{"compound": "a 3-atom Ti cluster on β-Si3N4(10-10) with 4.5 NH2 and 4.5 NH per nm²", "system": "unreacted with the surface", "method": "rev-vdW-DF2", "remark": "the same calculation in r2SCAN+rVV10 missed its lab check; may include a change of the surface itself; rests on an intact structure that is metastable against reacting with the surface; the flat form isn't level", "heaped or upright minus flat-lying energy difference [eV]": 0.89}
{"compound": "a 3-atom Co cluster on bare wurtzite ZnO(10-10)", "system": "unreacted with the surface", "method": "r2SCAN+rVV10", "remark": "this method missed its lab check; rests on an intact structure that is metastable against reacting with the surface", "heaped or upright minus flat-lying energy difference [eV]": 0.95}